Calculations on Ca3RuN3 in P63/m, no. 176 with DFT-r2SCAN yield a log-log slope of magnetic moment versus volume of 1.64 and a K of 84.1 GPa.